According to r²SCAN, RhRuScGe (space group F-43m) has an orbital-resolved DOS at EF for Sc 3d (eV⁻¹ per Sc atom) of 0.047, an orbital-resolved DOS at EF for Ru 4d (eV⁻¹ per Ru atom) of 0.20, an orbital-resolved DOS at EF for Rh 4d (eV⁻¹ per Rh atom) of 0.13, an orbital-resolved DOS at EF for Ge 4s (eV⁻¹ per Ge atom) of 0.001 and an orbital-resolved DOS at EF for Ge 4p (eV⁻¹ per Ge atom) of 0.028.
According to r²SCAN, Pd5SnTe (space group P4/mmm) has an orbital-resolved DOS at EF for Pd 4d (eV⁻¹ per Pd atom) of 0.47, an orbital-resolved DOS at EF for Sn 5s (eV⁻¹ per Sn atom) of 0.061, an orbital-resolved DOS at EF for Sn 5p (eV⁻¹ per Sn atom) of 0.75, an orbital-resolved DOS at EF for Te 5s (eV⁻¹ per Te atom) of 0.13 and an orbital-resolved DOS at EF for Te 5p (eV⁻¹ per Te atom) of 0.60.